Formula	Case	Functional	Remark	Result
clean Pt(111) surface	one impact of a neutral 6.8 eV Xe atom, approach at 30° from perpendicular, extrapolated incoming path passing two first-layer Pt atoms at 1.27 and 1.59 Å, target temperature 0 K, depth increasing inward from the highest host atom	r²SCAN molecular dynamics	one trajectory, not a mean	E_k(projectile) at t = 120.9 fs 1.86 eV; E_k(projectile) at t = 156.9 fs 2.15 eV; E_k(projectile) at t = 192.9 fs 2.48 eV; E_k(projectile) at t = 228.9 fs 2.54 eV; E_k(projectile) at t = 300.9 fs 2.47 eV; E_k(projectile) at t = 336.9 fs 2.43 eV
clean W(100) surface	one impact of a neutral 25 eV He atom, incidence ⊥ surface, two top-layer W atoms 1.46 and 1.59 Å off the incident axis, slab T = 0 K, depth from the top host atom (+ below, − above)	r²SCAN molecular dynamics	one trajectory, not a mean	E_k(projectile) at t = 0.4 fs 24.79 eV; E_k(projectile) at t = 2.3 fs 24.64 eV; E_k(projectile) at t = 4.1 fs 24.23 eV; E_k(projectile) at t = 6.1 fs 23.22 eV; E_k(projectile) at t = 8 fs 20.53 eV; E_k(projectile) at t = 10.2 fs 17.51 eV
C(0001) (graphite)	one impact of a neutral 14 eV Ar atom, approach at 45° from perpendicular, extrapolated incoming path passing two first-layer C atoms at 1.42 and 0.43 Å, target temperature 0 K, depth increasing inward from the highest host atom	r²SCAN molecular dynamics	one trajectory, not a mean	E_k(projectile) at t = 1.3 fs 14.03 eV; E_k(projectile) at t = 9.2 fs 13.86 eV; E_k(projectile) at t = 17.2 fs 12.97 eV; E_k(projectile) at t = 25.7 fs 10.39 eV; E_k(projectile) at t = 31.5 fs 8.26 eV; E_k(projectile) at t = 35.7 fs 7.06 eV
clean monoclinic HfO2(-111) surface	one impact of a neutral 50 eV Ar atom, incident along the normal, aimed at a point 0.1 Å from the highest atom, which is O, on a line that passes 0.10 Å from O at the top and 1.82 Å from Hf 0.9 Å below the top, slab at 0 K, depths below the host's highest atom, negative above it	r²SCAN molecular dynamics	one trajectory, not a mean	E_k(projectile) at t = 30.8 fs 2.15 eV; E_k(projectile) at t = 61.9 fs 0.82 eV; E_k(projectile) at t = 90.6 fs 1.18 eV; E_k(projectile) at t = 115.9 fs 1.39 eV; E_k(projectile) at t = 163.7 fs 1.43 eV; E_k(projectile) at t = 189.3 fs 1.41 eV
clean Si(100) (p(2×2), buckled dimers)	one impact of a neutral 5 eV Cl atom, impact along the surface normal, target point offset 0.1 Å from the highest Si, initial lateral distances 0.10 Å to top Si and 1.82 Å to subsurface Si (1.4 Å deep), substrate temperature 0 K, depths referenced to the highest host atom, positive inward	r²SCAN molecular dynamics	one trajectory, not a mean	E_k(projectile) at t = 1.3 fs 5.73 eV; E_k(projectile) at t = 12.4 fs 6.29 eV; E_k(projectile) at t = 22.8 fs 7.55 eV; E_k(projectile) at t = 32.3 fs 7.77 eV; E_k(projectile) at t = 38.6 fs 2.37 eV; E_k(projectile) at t = 67.6 fs 0.17 eV